1. cubic CoSi₂ (Fm3̄m), nickel on the silicon site: r2SCAN ΔV_rel, 192-site supercell -0.3 Å3, separation between the defect atom and its nearest Co neighbour 2.29 Å, Bader net charge of the nickel atom forming the defect 0.02 e
2. Y-doped polar orthorhombic Hf₀.₅Zr₀.₅O₂ (Pca2₁) with Y on 6.25% of cation sites and charge-compensating vacancies on 1.56% of O sites, (001) film at +2% biaxial strain, one quasi-random Hf15Zr15Y2O63 cell, single domain, axis 1 the long one and 3 along the polarization as counted from fluorite: PBEsol (remark: not checked against measurements) e33 piezoelectric coefficient -1.90 C/m2, e31 piezoelectric coefficient -2.53 C/m2, e32 piezoelectric coefficient -1.79 C/m2, e15 piezoelectric coefficient -0.51 C/m2, e24 piezoelectric coefficient 0.50 C/m2
3. bixbyite In2O3 (Ia-3), Li on In's site, on the In site with 6 O neighbours at a mean 2.19 Å, net spin 1 μB at charge -1 and 0 μB at charge -2: HSE06 (remark: one charge is never the lowest (negative U)) generalized coordinate change ΔQ, charge states -1/-2 3.08 amu^½ Å, maximum displacement of any atom between the q = -1 and q = -2 geometries 0.18 Å
4. quartz (SiO₂) (P3₂21), oxygen-site vacancy, charge +1, spin 1/2, about C1 symmetry, nucleus: O with 2 Si at 1.61 to 1.62 Å, 1.62 Å from the atom with the most spin, the 2nd highest in isotropic coupling's size of 3 such: r2SCAN on HSE06 geometries (remark: this charge is never the stable one) nuclear quadrupole coupling constant of ¹⁷O -5.37 MHz, Voronoi atomic spin population ρ 0.051 electrons
5. V_O with 2 added F near the a-HfO₂/a-InGa₃Zn₂O₈ interface, 0.1 Å into the amorphous HfO2 from interface 2: HISS (remark: one site in one model; includes a wider rearrangement of the stack; the same calculation in HSE06 missed its lab check) defect level (+2/0) above EV of a-InGa₃Zn₂O₈ 1.61 eV
6. β-Si₃N₄(0001) surface with 6.0 NH₂ and 6.0 NH groups per nm², N atom (in H7HfIN3Si; bonded to H, Si and Hf) of the adsorbed product of the step Hf-N-H* + SiH2I2 → Hf-N-SiH2I* + HI (earlier: HfCl4 binds at N-H and loses Cl as HCl, then NH3 replaces the grafted group's Cl with NH2, releasing HCl (three times)), coverage 0.67 per nm²: r2SCAN ΔSCF on r2SCAN+rVV10 geometries (remark: its lab check passed, but had no case like this; the product may have lower forms) binding energy Eb of the nitrogen 1s level with respect to the vacuum level of the surface without adsorbates (calibrated to one measured line) 400.87 eV, N 1s core-level shift with respect to the substrate line 0.45 eV, ΔBE_initial(N 1s) vs. substrate peak 0.19 eV, core-hole screening contribution to the N 1s BE shift relative to the substrate signal 0.26 eV
7. [TiO(C₂H₂O₃)(OH)₂]²⁻(aq), distorted trigonal bipyramidal, singlet, ligand bound by 1 alcohol O and 1 carboxyl O; ligand, in any protonation state: glycolate: B3LYP-D4/C-PCM with no outer waters bond length from Ti to the ligand's alcohol O 1.953 Å, Ti–O(carboxyl) bond length 2.171 Å, Ti–O_oxo distance 1.690 Å, length of the shortest Ti–OH bond 1.922 Å, longest Ti–O(hydroxo) distance 1.944 Å
8. cubic BAs, iron on the boron site, with the pure elements as reservoirs: r2SCAN with HSE06 band edges (remark: not checked against measurements) formation energy with the Fermi level at midgap 2.73 eV, ground-state defect charge for EF − EV = Eg/2 0.00 e
9. gas-phase reaction P(tBu)Cl2 → PCl2 + tBu: a collision-limit estimate on ωB97M(2)//PBE0-D3(BJ) (remark: not checked against measurements) log10 k∞ (s⁻¹), upper bound, 200 °C -10.8, log10 k∞ (s⁻¹), upper bound, 300 °C -5.5, log10 k∞ (s⁻¹), upper bound, 400 °C -1.7
10. a-InGaZnO (In:Ga:Zn = 4:2:3), O atom (bonded to 2 In and 1 Zn; 3.08 Å from the defect) at an O vacancy (charge +2; the missing O was bonded to 1 In, 1 Ga and 1 Zn; nearest metals Zn at 2.1 Å, Ga at 2.4 Å, In at 2.5 Å, In at 3.0 Å and Zn at 3.0 Å): r2SCAN (remark: not checked against measurements; a learned potential made the glass; without the cell's charged background, about 0.2 eV higher per unit of positive charge; with the core hole its sign may differ) initial-state O 1s core-level shift (CLS) from the mean O binding energy in the defect-free film -0.09 eV, initial-state O 1s core-level binding energy shift relative to the same atom in the defect-free structure 0.11 eV
11. monoclinic HfO2(010) between TiN(001) electrodes with 3.7 more O per nm², Hf atom (bonded to 6 O at 1.99 to 2.21 Å; bonded to the added O; 3.1 Å into the monoclinic HfO2(010) from the electrode's outer plane) at interstitial O (1.7 Å into the monoclinic HfO2(010) from the electrode's outer plane) in a stack: PBEsol ΔSCF on r2SCAN geometries (remark: atoms' shifts narrowly missed their lab check; one small model of the interface; includes a wider rearrangement of the stack; the oxide's binding energies are probably too high) Hf 4f binding energy relative to gas-phase HfF₄ (solid referenced to the Fermi level, gas to the vacuum level) -8.71 eV
12. a free-standing (011) film of 8 cation layers cut from polar orthorhombic (Pca21) Hf0.5Zr0.5O2, polar axis c, Hf and Zr in alternate planes, with 1 × (3 O replaced by 2 N) on each face per 37 Å² cell: r2SCAN+rVV10 (remark: not checked against measurements) cation layer 1–2 spacing (numbering from the +P face) 1.624 Å, cation layer 2–3 spacing (numbering from the +P face) 1.802 Å, cation layer 3–4 spacing (numbering from the +P face) 1.693 Å, cation layer 4–5 spacing (numbering from the +P face) 1.845 Å, cation layer 5–6 spacing (numbering from the +P face) 1.822 Å, cation layer 6–7 spacing (numbering from the +P face) 1.745 Å
13. gaseous AlBr2, name: aluminium dibromide: ωB97M-V//ωB97X-D3(BJ) IE_ad 7.49 eV
14. cation–anion codoped Pca2₁ HfO₂ (Al on 6.25% of cation sites, F on 3.12% of anion sites), stress-free, one quasi-random Hf30Al2O62F2 cell, single domain, axis 1 the long one and 3 along the polarization as counted from fluorite: r2SCAN+rVV10 (remark: not checked against measurements) e33 piezoelectric coefficient -1.58 C/m2, e31 piezoelectric coefficient -2.20 C/m2, e32 piezoelectric coefficient -1.44 C/m2, e15 piezoelectric coefficient -0.72 C/m2, e24 piezoelectric coefficient 0.66 C/m2
15. a-InGaZnO (In:Ga:Zn = 1:3:2), O atom (bonded to 2 In, 1 Ga and 1 Zn; 3.73 Å from the defect) at interstitial H (charge +1; as a hydroxyl; nearest metals Ga at 2.5 Å, In at 2.6 Å, Zn at 2.7 Å, Ga at 2.9 Å and Ga at 3.3 Å): r2SCAN (remark: not checked against measurements; a learned potential made the glass; without the cell's charged background, about 0.2 eV higher per unit of positive charge; with the core hole its sign may differ) initial-state O 1s core-level shift (CLS) from the mean O binding energy in the defect-free film 0.63 eV, initial-state O 1s core-level binding energy shift relative to the same atom in the defect-free structure 0.35 eV
16. cubic AlAs (F4̄3m), interstitial copper atom at a (110)-oriented antiphase boundary, after sliding sideways from the ideal structure, charge +1: HSE06 on r2SCAN geometries (remark: not checked against measurements) segregation energy for the most stable site in the planar fault, with negative values meaning binding -0.094 eV
17. Nb(110) with 0.8 F per nm² on its terrace, etch step *NbF2 + *F → NbF3(g) (the Nb is an adatom, and takes F from the terrace), 1.23 nm² cell: r2SCAN+rVV10 (remark: not checked against measurements; the open-shell product is less sure) overall barrier including desorption (largest rise from any state to a later one) 4.57 eV
18. wurtzite ZnO (P63mc), Be on Zn's site, neutral, 1e20 defects/cm³: HSE06 (partly with r2SCAN force constants) + T-matrix and Boltzmann transport (remark: the same calculation in r2SCAN missed its lab check; the longest shear waves are probably too slow) average phonon-defect relaxation rate 1/τ at 0.5 THz, force-constant change only 0.025 ns⁻¹, average phonon-defect relaxation rate 1/τ at 1 THz, force-constant change only 0.27 ns⁻¹
19. electron-attachment-induced SH loss from gas-phase SiF₂(SH) giving SiF₂⁻: B2GP-PLYP-D3(BJ)//ωB97X-D3(BJ) (remark: not checked against measurements) thermochemical onset at 0 K 1.50 eV
20. trigonal Ta₂C (P3̄m1), cobalt hopping between interstitial positions: HSE06 on r2SCAN geometries (remark: not checked against measurements; a hybrid on so coarse a k-mesh is unreliable in a metal) migration energy in the (001) plane 2.91 eV
21. amorphous In-Ga mixed oxide with a molar In-to-Ga ratio of 1:5, Ga atom (neighbours O at 1.81, 1.82 and 1.84 Å; nearest metal Ga at 2.74 Å; 2.36 Å from the defect) with the most spin in its sphere at an O vacancy (charge +1; the missing O was bonded to 3 Ga; nearest metals Ga at 1.8 Å, Ga at 2.2 Å, Ga at 2.4 Å, Ga at 3.4 Å and Ga at 3.5 Å): r2SCAN (remark: a learned potential made the glass; this form is never the stable one in HSE06) site-projected s spin magnetisation (PAW sphere) 0.059 electrons, α minus β p-electron population in the atom's PAW sphere 0.102 electrons, d-orbital spin population in the atom's PAW sphere 0.012 electrons
22. monoclinic InGaZnO₄ (P2/m), zinc–silicon complex (Zn_Ga–Si_Ga), Ga and Zn ordered in rows, charge +1, spin 1/2, about C1 symmetry, nucleus: Ga with 5 O at 1.85 to 2.14 Å, 1.94 Å from the atom with the most spin: DD-PBE0 on HSE06 geometries ⁶⁹Ga quadrupole coupling constant 18.2 MHz, Voronoi atomic spin population ρ -0.010 electrons
23. (2×1)-reconstructed Si₀.₅Ge₀.₅(100) with each dimer atom capped by a single H, C atom (in C5H9O2; bonded to 2 C and O) of reacted acetylacetone (enol) (turned into C5H9O2 (with H from the slab, on Si)), coverage 0.82 per nm²: PBEsol ΔSCF on r2SCAN+rVV10 geometries (remark: one random arrangement of the alloy; other products may be lower) binding energy Eb of the carbon 1s level with respect to the vacuum level of the surface without adsorbates (calibrated to one measured line) 290.66 eV
24. bare molybdenum(110), Mo(C6H6)2 adsorbed on a full inhibitor layer of aniline (bound by aniline → C6H6N* + ½ H2; 2.6 per nm²), less one molecule per cell,, 1.54 nm² cell: optB88-vdW//r2SCAN+rVV10 (remark: not checked against measurements; a structure isn't fully relaxed) molecular adsorption energy (negative if bound) -1.17 eV
25. gaseous ethyldimethylamine (NEtMe2), N atom (bonded to 3 C), isolated molecule: HSE06 ΔSCF on r2SCAN+rVV10 geometries N 1s CEBE (vs. vacuum, calibrated to one measured line) 404.59 eV, N 1s CLS relative to N coordinated to 3 H in an isolated NH₃ molecule -0.93 eV
26. single gas-phase pair of neutral Zn and Os atoms, lowest electronic state found, relative to the separate atoms: scalar-relativistic PBE0 (remark: not checked against measurements; lacks spin-orbit coupling, which matters here) interatomic potential at 1.6 Å 11.08 eV, interatomic potential at 1.8 Å 4.104 eV, interatomic potential at 2 Å 0.903 eV, interatomic potential at 2.2 Å -0.314 eV, interatomic potential at 2.4 Å -0.627 eV
27. glassy Ga₂O₃, Ga atom (bonded to 5 O; 3.10 Å from the defect) at interstitial H (charge +1; as a hydroxyl; nearest metals Ga at 2.4 Å, Ga at 2.6 Å, Ga at 2.6 Å, Ga at 3.1 Å and Ga at 3.4 Å): HSE06 on r2SCAN geometries (remark: such values missed their lab check; a learned potential made the glass; includes a lasting rearrangement of the glass) C_Q(⁷¹Ga) -16.6 MHz
28. the gas-phase ion-pair formation e⁻ + WOCl4(NCMe) → WOCl4⁻ + MeCN⁺ + e⁻, NCMe: acetonitrile: r2SCAN-D4//ωB97X-D3(BJ) (remark: not checked against measurements) thermochemical onset at 0 K 8.99 eV
29. t-phase ZrO₂ (P42/nmc) doped with 12.5% Sc (cation-site basis) and 6.25% F (anion-site basis), stress-free, one quasi-random Zr28Sc4O60F4 cell: LDA (remark: not checked against measurements) mean electronic dielectric constant 5.36
30. OH adsorption on NH₂- and H-covered Si(100)-2×1, one NH₂ and one H per dimer, all NH₂ on the same side of the row, coverage 0.85 per nm², intact: r2SCAN+rVV10 (remark: a bond of the surface opens) net charge of the adsorbed species by Bader partitioning -0.88 e, shift in the local vacuum level above the surface upon adsorption -0.13 eV, absolute Hirshfeld spin moment of the adsorbate 0.01 μ_B
31. V_As centre in the near-interface region of Al₂O₃ on cation-terminated In₀.₅Ga₀.₅As(001), 1.9 Å into the In0.5Ga0.5As from interface 2, the lower cation-terminated (001) face of In0.5Ga0.5As against Al2O3, at a site bonded to 2 Ga + 2 In: TASK (remark: one site in one model; includes a wider rearrangement of the stack; the defect moves or rebonds away from this site; the same calculation in HSE06 missed its lab check) effective electron correlation energy, U_eff, of the defect in charge state +2 -0.56 eV, effective electron correlation energy, U_eff, of the defect in charge state +1 0.92 eV
32. Ag adatom defect in free-standing monolayer WSe₂ (2H phase): HSE06 (remark: such sites, shapes and spins missed their lab check) perpendicular height of the Ag atom above the sheet's outermost atomic plane for q = 0 2.34 Å, QB(Ag) at q = 0 0.12 e, total magnetic moment (spin only) in charge state -1 0.0 μ_B, Ag–Se bond length to the nearest neighbor (q = -1) 2.96 Å, perpendicular height of the Ag atom above the sheet's outermost atomic plane for q = -1 2.33 Å, QB(Ag) at q = -1 -0.12 e